Q: What does DFT-PBEsol give for a nitrogen substitutional on oxygen in beta-Ga2O3 (threefold-coordinated O site with two tetrahedral Ga neighbors, neutral charge state with 1 unpaired electron)?
A: The nearest-neighbor N–Ga distance (2 Ga atoms) is 1.87 Å, the spring constant along the N–Ga axis for each of the 2 nearest Ga atoms is 13.2 eV/Å², the separation between nitrogen and its 3rd closest neighbouring gallium atom is 1.94 Å and the N–Ga stretching force constant for the 3rd nearest Ga atom is 9.0 eV/Å².